Computed values

PET-OMat-S (machine-learned potential) predicts that CuZn2Gd2 [C2/m] (remark: without LO-TO splitting) has a highest phonon wavenumber at q = 0 (without LO–TO splitting) of 191 cm^-1.